Computed values

gas-phase addition Ta((CH3)3CN)(N(CH3)2)3 + H2 → TaH((CH3)3CNH)(N(CH3)2)3 | ωB97X-D3(BJ) | q(Ta) (Hirshfeld, reactant 1) 0.67 e | length of the reacting H–H bond in the second reactant 0.76 angstrom | Mayer bond order of the reactive hydrogen–hydrogen bond in reactant 2 1.00
gas-phase addition of H$_{2}$O to Ta((CH$_{3}$)$_{3}$CN)(N(CH$_{3}$)$_{2}$)3 to give Ta((CH$_{3}$)$_{3}$CNH)(N(CH$_{3}$)$_{2}$)3(OH) (with H$_{2}$O as the second reactant) | ωB97X-D3(BJ) | q(Ta) (Hirshfeld, reactant 1) 0.67 e | length of the hydrogen–oxygen bond that reacts in the second reactant 0.96 angstrom | Mayer bond order of the reacting H-O bond in the second reactant 1.00